{"formula": "Au3Cu", "sg": "Pm-3m", "case": "+1% biaxial strain in the (110) plane", "xc": "DFT (PBEsol)", "minimum optical phonon frequency ω_min at the Γ point (imaginary modes negative) [1/cm]": 81.47}
{"formula": "Sc2InN3", "sg": "P-3m1", "case": "-1.2% biaxial strain in the (0001) plane", "xc": "LAK", "theoretical bandgap energy [eV]": 1.5}
{"formula": "TlMgYCl6", "sg": "P312", "xc": "r2SCAN meta-GGA", "density ρ [g cm⁻³]": 3.219, "mean distance to the closest neighbouring atom [Å]": 2.611, "length of lattice vector a [Å]": 6.731, "cell length c [Å]": 6.972, "mean bond length between the Y site and its 6 nearest neighbours [Å]": 2.644}
{"formula": "In2Al2AsBi3", "sg": "No. 115", "xc": "TM", "E_f [eV per atom]": 0.1}
{"formula": "CsInCl2", "sg": "C2/c", "xc": "r2SCAN meta-GGA", "theoretical minimum direct band gap [eV]": 2.796}
{"formula": "NbTa4Mo", "sg": "No. 156", "xc": "r2SCAN meta-GGA", "DOS near EF (about ±0.2 eV) [states/eV per atom]": 1.079, "free-carrier plasma energy averaged over all directions [eV]": 6.198, "unscreened plasma energy in the basal plane [eV]": 6.244, "intraband plasma energy for polarisation parallel to the c axis [eV]": 6.104, "directionally averaged resistivity–mean free path product [10⁻¹⁶ Ω m²]": 6.860, "basal-plane resistivity scaling figure of merit (ρ0λ) [10⁻¹⁶ Ω m²]": 6.567}
{"formula": "CsLi2ScBr6", "sg": "No. 148", "xc": "DFT (PBEsol)", "remark": "doubtful", "directional harmonic mean hole mass ⟨1/mh*⟩⁻¹ [m_0]": 1.017}
{"formula": "SrCa5Sb3At3", "sg": "No. 8", "case": "6 GPa", "xc": "HSE06 hybrid DFT", "theoretical bandgap energy [eV]": 1.3}
{"formula": "AlInTe2", "sg": "No. 8", "xc": "HSEsol", "theoretical bandgap energy [eV]": 0.0}
{"formula": "Ti2Mo2Cu", "sg": "No. 139", "xc": "PET-OMat-S (machine-learned potential)", "minimum optical phonon frequency ω_min at the Γ point (imaginary modes negative) [1/cm]": 126.0}
{"formula": "ScGaAl2N4", "sg": "No. 156", "case": "-1% [0001] uniaxial strain", "xc": "DFT (PBEsol)", "minimum optical phonon frequency ω_min at the Γ point (imaginary modes negative) [1/cm]": 115.9, "κl,avg (300 K) [W m-1 K-1]": 67.97, "κph(300 K) perpendicular to the c axis [W m-1 K-1]": 86.00, "phonon thermal conductivity along the c-axis at 300 K [W m-1 K-1]": 31.89, "κl,avg (300 K, no isotope scattering) [W m-1 K-1]": 69.46}
{"formula": "BaAg2SnS4", "sg": "No. 23", "case": "-3.6% [010] uniaxial strain", "xc": "evGW@r2SCAN", "theoretical minimum direct band gap [eV]": 2.587}
{"formula": "SrNi2Si", "sg": "R-3m", "xc": "HSE06 hybrid DFT", "minimum optical phonon frequency ω_min at the Γ point (imaginary modes negative) [1/cm]": 77.36}
{"formula": "Ba2GeSiN4", "sg": "No. 82", "xc": "DFT-LDA", "remark": "doubtful: it includes the strain energy of another functional's geometry", "E_f [eV per atom]": -1.0}
{"formula": "AlSn3Cu2", "sg": "No. 42", "case": "-3.6% [010] uniaxial strain", "xc": "HSE06 hybrid DFT", "remark": "doubtful: this method may have relaxed the cell to another structure than the given one; without LO-TO splitting", "highest phonon wavenumber at q = 0 (without LO–TO splitting) [1/cm]": 192}
{"formula": "Ti3Sn", "sg": "No. 221", "xc": "WC", "DOS near EF (about ±0.2 eV) [states/eV per atom]": 1.474, "mean Fermi speed [10⁵ m/s]": 2.045}
{"formula": "ZnVN2", "sg": "No. 166", "xc": "r2SCAN meta-GGA", "basal-plane resistivity scaling figure of merit (ρ0λ) [10⁻¹⁶ Ω m²]": 6.391, "product of resistivity and electron mean free path along the c direction [10⁻¹⁶ Ω m²]": 65.80}
{"formula": "Y5Ge2O12", "sg": "No. 12", "xc": "MACE-MPA-0 (machine-learned potential)", "minimum optical phonon frequency ω_min at the Γ point (imaginary modes negative) [1/cm]": 104.8}
{"formula": "ZnHgS2", "sg": "No. 156", "xc": "PBEsol+U+D4", "remark": "doubtful: the gap is so narrow that the bands may be inverted", "electron band mass [m_0]": 0.06}
{"formula": "Ag4BrCl3", "sg": "No. 38", "xc": "DFT (PBEsol)", "length of lattice vector a [Å]": 4.308, "length of lattice vector b [Å]": 9.924, "cell length c [Å]": 10.30, "density ρ [g cm⁻³]": 4.660, "mean distance to the closest neighbouring atom [Å]": 2.536}
{"formula": "Pb4CaTe5", "sg": "No. 139", "xc": "DFT (PBEsol)", "θD^el [K]": 190.1}
{"formula": "TaPt", "sg": "No. 63", "xc": "HSE06 hybrid DFT", "DOS near EF (about ±0.2 eV) [states/eV per atom]": 0.508, "mean Fermi speed [10⁵ m/s]": 4.300, "Hill shear modulus [GPa]": 77.45, "Hill-averaged Young's modulus [GPa]": 211.1, "Poisson's ratio νH in the Hill approximation": 0.362, "longitudinal wave velocity of the polycrystalline aggregate [km s⁻¹]": 4.361}
{"formula": "TiPtZn", "sg": "P-3m1", "xc": "r2SCAN meta-GGA", "average volume per atom [A^3/atom]": 15}
{"formula": "Ni2GeO4", "sg": "Fd-3m", "case": "+1% biaxial strain in the (001) plane", "xc": "HSE06 hybrid DFT", "magnetization M [Bohr magnetons per atom]": 0.6}